First-principles data

Calculations on the (100) surface plane of In<sub>5</sub>PAs<sub>2</sub>Sb<sub>2</sub> (Imm2) (6.6 Å film) with HISS+SOC yield an ionization potential of 5.4 eV. With HSE06, we obtain for the (110) surface plane of SrPbSe<sub>2</sub> (P4/mmm) (12.3 Å film) an ionization potential of 4.5 eV. Calculations on the (11-20) surface plane of Cd<sub>2</sub>Zn<sub>2</sub>S<sub>3</sub>Se (R3m) (4.0 Å film) with r²SCAN+D4 yield an ionization potential of 6.2 eV. Calculations on the (10-10) surface plane of CsKNa<sub>2</sub>Te<sub>2</sub> (P-3m1) (4.6 Å film) with mBEEF yield an ionization potential of 3.4 eV.